Ti-V-Mn-Fe compound TiVMnFe in P4mm, external pressure of 10 GPa by LAK (remark: doubtful: the average over energy may be far from the value at the Fermi level itself, and can even change the other way) => density of states within about 0.2 eV of the Fermi level 0.203 states/eV per atom
Ta-Mn-Pt-Al compound TaMnPtAl in F-43m by LDA => density of states within about 0.2 eV of the Fermi level 0.926 states/eV per atom, mean Fermi velocity 2.540 10⁵ m/s, spin polarisation near the Fermi level 10.12 %, largest spin moment on one atom 0.225 μB
HfMo3N4 in P2/m by RPBE => density of states within about 0.2 eV of the Fermi level 0.455 states/eV per atom
Na2CoNiO4 (sodium cobalt nickel oxide) in P-3m1 by PW91 => density of states within about 0.2 eV of the Fermi level 0.339 states/eV per atom, spin polarisation near the Fermi level 86.66 %, largest spin moment on one atom 0.790 μB
Sn2PbSi (tin lead silicide) in P3m1, external pressure of 4.5 GPa by PBEsol+D3(BJ) => density of states within about 0.2 eV of the Fermi level 0.230 states/eV per atom, mean Fermi velocity 4.812 10⁵ m/s
In2GaP2Bi in P3m1, -1.5% biaxial strain in the (0001) plane by PBEsol => density of states within about 0.2 eV of the Fermi level 0.054 states/eV per atom, energy relative to the unstrained cell 4.852 meV/atom, mean in-plane stress, positive in tension -1.875 GPa
Sb2RuFeO6 in R3 by PBEsol => density of states within about 0.2 eV of the Fermi level 0.627 states/eV per atom, spin polarisation near the Fermi level 29.68 %, largest spin moment on one atom 3.326 μB
NbSSe, 2D slab, biaxial in-plane strain ε = -3% by AM05 => density of states within about 0.2 eV of the Fermi level 0.886 states/eV per atom, energy relative to the unstrained cell 26.84 meV/atom, mean in-plane stress, positive in tension -4.655 N/m